First-principles data

Q: What does DFT (LDA) give for InAlGa2O6 [Cm]?
A: The theoretical bandgap is 2.27 eV.